When tetragonal AgPN<sub>2</sub> in I-42d (temperature: 900, bands: hse06, carriers: holes, doping: 19) is calculated with phonons at Γ and the response to a field (r2SCAN+rVV10), the ε<sub>static</sub> as supplied to AMSET is 11.0 and the effective energy of the polar optical phonons is 79 meV.